HSE06+D3 gives NbF5 (space group P4/n, tetragonal) (under 6 GPa) a calculated Eg^dir of 7.066 eV.